TlCu4S3(102) surface in P4/mmm, Cu termination above Cu and S by r2SCAN → surface energy 0.26 J/m²
Tl4Nb2S11(010) surface in P-1, S termination above Tl, S, S, S, Nb and S by r²SCAN+rVV10 → surface energy 0.29 J/m²
Sc5Sb3(011) surface in Pnma, Sb termination above Sc by r2SCAN → surface energy 1.03 J/m²
Mg2Te3O8(201) surface in C2/c, Te (out of MgTe) termination above O, O, O, O, Mg (out of MgTe), Te, MgTe, O, O, O, O, O, O, O, O, MgTe and Te by r2SCAN → surface energy 0.49 J/m²